[hybrid DFT (HSE06)] L12 Ni₃Ge, Sb-for-Ni substitution (SbNi), 1 out of 24 (remark: doubtful: the average over energy may be far from the value at the Fermi level itself, and can even change the other way): density of electronic states g(E) within roughly 0.4 eV on either side of the Fermi level = 0.386 states/eV per atom
[DFT-PBEsol] Al₇P₂As₅ (space group #8), neutral As vacancy (VAs) (site 4 of 5), supercell of 42 atoms: net spin magnetisation per cell = 1 μB, largest on-site spin moment = 0.073 μB
[DFT (r2SCAN)] MnNi₂ (space group #141): density of electronic states g(E) within roughly 0.4 eV on either side of the Fermi level = 0.656 states/eV per atom, electron spin polarization in an energy window around EF = -11.90 %, largest on-site spin moment = 3.574 μB
[r2SCAN+rVV10] ordered GaTe₀.₂₅Se₀.₇₅ (space group #11), neutral Ga self-interstitial (Gaᵢ), vs. pure elements, 32 atoms/cell (remark: doubtful: it includes the strain energy of another functional's geometry): formation energy E_f = 1.78 eV